Computed values

[r²SCAN+rVV10] monoclinic SmTbNBr₃ [C2/m, #12]: minimum Tb–N interatomic distance = 2.24 angstrom, minimum Sm–N interatomic distance = 2.36 angstrom, minimum Tb–Br interatomic distance = 2.90 angstrom, minimum Sm–Br interatomic distance = 2.97 angstrom
[r2SCAN meta-GGA] La3Rh2Ge7 [Cmmm]: electric field gradient V_zz at Rh = -2.74 ×10²¹ V/m², asymmetry parameter of the electric field gradient at Rh = 0.13
[r2SCAN meta-GGA] triclinic Au-Al-Sn compound Au₇Al₂Sn₂ [P-1, #2]: 45 component of the elastic stiffness tensor in Voigt notation = 1.0 GPa, 46 component of the elastic stiffness tensor in Voigt notation = 4.9 GPa, 56 component of the elastic stiffness tensor in Voigt notation = 5.2 GPa
[r²SCAN with spin–orbit coupling] monoclinic PaZrN₃ (protactinium zirconium nitride) [C2/m, #12]: r2SCAN-calculated gap including spin-orbit effects = 1.47 eV
[r²SCAN+rVV10] orthorhombic Ba₃Ge₂Bi₂ [Immm, #71]: reflectivity at 450 nm = 39 %, reflectivity at 550 nm = 34 %, reflectivity at 633 nm = 35 %, reflectivity at 650 nm = 36 %
[r2SCAN meta-GGA] rhombohedral Y-Hf-Zn compound YHfZn₁₇ [R3m, #160]: ρλ along the worst axis = 22.5 ×10⁻¹⁶ Ω m²
[r2SCAN meta-GGA] rhombohedral Ba₂MnIr₃O₁₂ (barium manganese iridium oxide) [R-3m, #166]: J_s = 0.096 T, spin polarization of the density of states at the Fermi level = -83 %
[r2SCAN meta-GGA] Sr2ZrPt4Ga3 [P-4m2]: ε_1 at 633 nm = -5.8, imaginary part of the dielectric function at 633 nm = 13
[r²SCAN+rVV10] monoclinic KNa₃Zr₂Se₆ (potassium sodium zirconium selenide) [C2/m, #12]: average electron effective mass = 1.10 m₀
[r2SCAN meta-GGA] monoclinic Mo₂Cr₄Ga₃C₃ (molybdenum chromium gallium carbide) [C2/c, #15]: net magnetic moment μ = 0.00 μ_B/atom
[r2SCAN meta-GGA] tetragonal Rh-Nb-Ga compound Rh₂NbGa [I4/mmm, #139]: ρλ along the worst axis = 35.5 ×10⁻¹⁶ Ω m²
[r2SCAN meta-GGA] tetragonal Ga₂AsS₄ [P4/nnc, #126]: average volume per atom = 22.6 Å^3/atom